Simulation summary

## tetragonal SrTiO3 (I4/mcm), Cd on Ti's site, net spin 1 μB at charge +1 and 0 μB at charge 0, in a metastable form at charge 0
r2SCAN results
remark: one charge would lose its carrier to a band; depends on the cell's size; may include a distortion of the host itself
generalized coordinate change ΔQ, charge states +1/0: 2.94 amu^½ Å
maximum displacement of any atom between the q = +1 and q = 0 geometries: 0.27 Å

## the reaction Pt(CH3)2(CO)2(g) + 7 H2O2(g) → Pt(s) + 2 CO2(g) + 2 CO(g) + 10 H2O(g)
rev-vdW-DF2 results
remark: this method missed its lab check, putting depositions too far uphill
E_elec(products) − E_elec(reactants): -20.90 eV
free energy change of the reaction at 200 °C, 1 bar of each gas: -24.82 eV
free energy change of the reaction at 300 °C, 1 bar of each gas: -25.59 eV
free energy change of the reaction at 400 °C, 1 bar of each gas: -26.34 eV

## amorphous-phase TiO₂, reaction Ti-O + CH3OH → Ti-OCH3 + H-O of one molecule with one Ti-O bond, attack at the Ti of one TiO5 unit, 1.93 Å bond picked for low final-state energy, leaving O shared by 2 Ti with a bridging angle of 155°
r²SCAN+rVV10 results
remark: barely checked against measurements; a learned potential made the glass; other bonds change too; probably about 0.2 eV too low, to judge by coupled cluster on molecules; the search is unsure in glasses with a metal; the attacked bond doesn't fully break
activation barrier ΔE‡ referenced to the molecule's most stable precursor state at the bond: 1.35 eV

## bare Re(0001), ordered monolayer of the thiol C6H6S (R-SH → RS* + ½ H2, R = phenyl)
BEEF-vdW on rev-vdW-DF2 geometries results
remark: this kind of calculation missed its lab check; at one density or more, a ring has leant over, and binds through its carbons
surface coverage that minimizes the energy per molecule (out of 3.81, 4.36 and 5.08): 4.36 molecules/nm²

## Ta2C (P-3m1), Cr on Ta's site
PBEsol on r²SCAN geometries results
local magnetic moment on Cr: 0 μ_B

## near-interface oxygen vacancy in a-HfO₂/a-Al₂O₃, site in the amorphous HfO₂ film, 3.0 Å off interface 1, CN = 3 (Hf)
HSE06 results
remark: one site in one model; a metastable level; not converged with the cell's size; a lower structure may be missing; this method missed its lab check; includes rebonding
vertical defect level above the valence band edge of amorphous HfO₂, charge state +1 to +2: 2.30 eV
E_relax after vertical transition (+1 → +2): 1.87 eV
offset ΔQ of the potential energy minima in the configuration coordinate diagram, +2/+1: 12.7 amu^½ Å

## Sc migration along the Σ5 (310)[001] symmetric tilt grain boundary in fcc Rh
PBEsol results
remark: the same calculation in r2SCAN missed its lab check
energy difference between substitutional Sc and the most stable state of Sc there: 0.00 eV
E(Sc_Rh + V_Rh pair) − E(most stable Sc state there): 1.30 eV
energy of interstitial or interstitialcy Sc above the most favourable Sc configuration there: 1.00 eV

## clean InP(110) surface after uptake of 12.2 Br atoms/nm², 1.47 nm^2 surface supercell
HSE06//r²SCAN+rVV10 results
remark: a rebuilt layer, which a real surface needn't reach; r2SCAN+rVV10 missed its lab check on level shifts
change in the vacuum level from the unmodified surface, with potentials aligned deep in the slab: 1.09 eV

## SiH₂Cl₂ adsorbed on the Si-terminated Mo₃Si(110) surface precovered with 8.9 Si atoms/nm², cell cross-section 1.35 nm^2
optB88-vdW//rev-vdW-DF2 results
remark: the same calculation in rev-vdW-DF2 missed its lab check on clean surfaces; an adsorbed state may be short-lived; it binds differently on the clean surface
adsorption energy difference from the bare surface (positive if weaker): 0.89 eV

## amorphous InGaZnO_x (In/Ga/Zn molar ratio 1/2/1), O atom (bonded to 1 In, 2 Ga and 1 Zn; 4.00 Å from the defect) at interstitial H (charge -1; as a hydroxyl; nearest metals Zn at 2.3 Å, Ga at 2.6 Å, In at 2.7 Å, In at 2.7 Å and In at 2.8 Å)
r2SCAN results
remark: not checked against measurements; a learned potential made the glass; metals trap two of the electrons, and in HSE06 such forms are almost never as stable as charge +1; includes a lasting rearrangement of the glass; without the cell's charged background, about 0.2 eV higher per unit of positive charge; with the core hole its sign may differ
O 1s XPS binding energy shift (initial-state approximation) referenced to the mean of all O sites in the defect-free film: 0.01 eV
initial-state ΔBE(O 1s) vs. the same atom without the defect: -0.08 eV

## amorphous InGaZnO_x (In/Ga/Zn molar ratio 2/3/1), Zn atom (neighbours O at 1.92, 1.98, 2.08 and 2.11 Å; nearest metal Zn at 2.87 Å), quenched sample no. 8, free of defects
r²SCAN ΔSCF results
remark: not checked against measurements; a learned potential made the glass
Zn 2p XPS binding energy shift vs. the mean over Zn atoms in the defect-free film: 0.16 eV

## α-Al₂O₃ (R3̄c, rhombohedral), defect pair of hafnium substituting for aluminum and hafnium substituting for aluminum (HfAl–HfAl), most favourable atomic arrangement for each defect charge
DD-r²SCAN results
remark: not checked against measurements
ΔV_rel (q = +1, EF = EV): 21.2 Å3
relaxation volume in charge state +1 with the Fermi level at the conduction band minimum: 29.2 Å3

## interstitial Cl in amorphous In-Zn oxide (In:Zn = 2:1), charge -1, as a chloride ion, with Cl bonded to Zn at 2.23 Å, In at 2.79 Å
r2SCAN results
remark: a learned potential made the glass
largest harmonic vibrational wavenumber with only the defect atoms free to move: 269 cm⁻¹
net atomic charge of that Cl from Bader analysis: -0.68 e

## Ga7AlAs8 (F-43m), Rh on Al's site, an ordered alloy, with the pure elements as reservoirs
HSE06 results
remark: a hybrid suits this metal reservoir poorly; not checked against measurements
ΔEf(q = -1) with the Fermi energy at the VBM: 2.92 eV
ΔEf(q = -2) with the Fermi energy at the VBM: 4.36 eV

## Zn(C2H5)2 adsorbed on Mo(110) precovered with 5.3 I per nm², 1.12 nm² cell
optB88-vdW//rev-vdW-DF2 results
remark: the same calculation in rev-vdW-DF2 missed its lab check on clean surfaces
adsorption energy ΔE_ads (exothermic negative): -0.91 eV

## GaN, defect pair of interstitial nitrogen and manganese substituting for gallium (Nᵢ–Mn_Ga), charge 0, spin 5/2, about C1 symmetry, nucleus: N with 1 N at 1.30 Å, 2 Ga at 1.96 to 1.98 Å and 1 Mn at 2.01 Å, part of the defect, 2.01 Å from the atom with the most spin
HSE06 results
remark: a state with opposed spins is lower; not HSE06's ground state
smallest-magnitude principal value of the ¹⁴N hyperfine tensor: -0.96 MHz
principal component of A(¹⁴N) with the second-largest magnitude: -4.62 MHz
principal ¹⁴N hyperfine coupling constant of largest magnitude: 6.06 MHz
core polarisation term of the ¹⁴N isotropic HFCC: -0.97 MHz

## unsupported 6-cation-layer (010) slab cleaved from ferroelectric o-Hf₀.₅Zr₀.₅O₂ (Pca21), spontaneous polarization along c, alternate-plane Hf/Zr ordering, 2×1 surface cell, unterminated, 2 Y_Hf and 1 V_O in a 53 Å² cell, dopants in the central cation layers
r²SCAN+rVV10 results
remark: not checked against measurements
average bond-vector distortion on doping, cation layer 1 from the surface, two-face average: 0.16 Å
average bond-vector distortion on doping, cation layer 2 from the surface, two-face average: 0.41 Å
average bond-vector distortion on doping, cation layer 3 from the surface, two-face average: 0.30 Å

## bixbyite In₂O₃ (Ia3̄, cubic), cobalt substituting for indium (CoIn), In site, CN = 6 (O), d_avg = 2.18 Å, M = 1 μB (q = +1), 2 μB (q = 0), metastable at q = 0
HISS results
remark: a lower electronic state was found; such values missed their lab check
photon energy of vertical emission on electron capture at charge +1, if radiative: 1.14 eV
vertical optical transition energy for electron ionization at q = 0: 3.28 eV

## amorphous ternary oxide containing gallium and zinc in a mole ratio of 1 to 1, O atom (bonded to 2 Ga and 1 Zn; 2.42 Å from the defect) at interstitial H (charge +1; as a hydroxyl; nearest metals Ga at 2.4 Å, Zn at 2.7 Å, Ga at 2.8 Å, Zn at 2.8 Å and Ga at 3.4 Å)
r2SCAN results
remark: not checked against measurements; a learned potential made the glass; without the cell's charged background, about 0.2 eV higher per unit of positive charge; with the core hole its sign may differ
O 1s XPS binding energy shift (initial-state approximation) referenced to the mean of all O sites in the defect-free film: 0.47 eV
initial-state ΔBE(O 1s) vs. the same atom without the defect: 0.49 eV

## amorphous ternary oxide containing gallium and zinc in a mole ratio of 2 to 1, O atom (bonded to 2 Ga and 1 Zn; 3.23 Å from the defect) at interstitial H (charge +1; as a hydroxyl; nearest metals Zn at 2.4 Å, Ga at 2.5 Å, Ga at 2.8 Å, Ga at 2.8 Å and Ga at 2.9 Å)
r2SCAN results
remark: not checked against measurements; a learned potential made the glass; includes a lasting rearrangement of the glass; without the cell's charged background, about 0.2 eV higher per unit of positive charge; with the core hole its sign may differ
O 1s XPS binding energy shift (initial-state approximation) referenced to the mean of all O sites in the defect-free film: 0.12 eV
initial-state ΔBE(O 1s) vs. the same atom without the defect: 0.69 eV

## BAs (F-43m), in tension along [221], other stresses relaxed
RPBE results
σ_true (tension, ε = 1%): 2.90 GPa
σ_true (tension, ε = 2.5%): 6.94 GPa
σ_true (tension, ε = 5%): 12.8 GPa
σ_true (tension, ε = 7.5%): 17.7 GPa
σ_true (tension, ε = 10%): 21.5 GPa
σ_true (tension, ε = 12.5%): 24.3 GPa

## GaAs, defect pair of magnesium substituting for gallium and antisite arsenic on the gallium sublattice (MgGa–AsGa), most favourable atomic arrangement for each defect charge
HSE06 results
Ω_rel at q = 0: 13.8 Å3
lowest (most negative or least positive) strain derivative of the formation energy among defect orientations, (001) biaxial tension, q = 0: -72 meV/%
largest (most positive or least negative) strain derivative of the formation energy among defect orientations, (001) biaxial tension, q = 0: -71 meV/%
strain derivative of the defect formation energy for uniaxial stress along [110] (tensile strain positive), charge state 0, minimum over defect orientations: -47 meV/%
maximum ∂E_form/∂ε over orientations, uniaxial tension along [110] with lateral relaxation, charge state 0: -24 meV/%

## α-cristobalite SiO2(101) with 4.9 single silanols per nm², etch step (*O)3Si(OH) + HF(g) + NH3(g) → (*O)2SiF(OH) + *OH + NH3(g) (HF breaking the Si-O back bond, with NH3 as the proton's relay), 1.63 nm² cell
ωB97M-V//r²SCAN+rVV10 results
remark: r2SCAN+rVV10 missed its lab check on barriers; a barrierless path may exist; a higher saddle may lie on the way; other bonds change too; the saddle covers only a later part of the step
ΔE‡ relative to the adsorbed state: 1.02 eV

## Ca,Ta-codoped polar orthorhombic HfO₂ (Pca2₁) with 6.25% Ca and 12.5% Ta on the cation sites, fully relaxed, one Hf₂₆Ta₄Ca₂O₆₄ SQS, uniform switching through the tetragonal P4_2/nmc structure
PBEsol results
remark: the same calculation in r2SCAN+rVV10 missed its lab check; real films switch at far lower fields
forward intrinsic coercive field (maximum-slope estimate from the switching path): 12.9 MV/cm
intrinsic switching field from the maximum slope of the energy path, backward: 16.7 MV/cm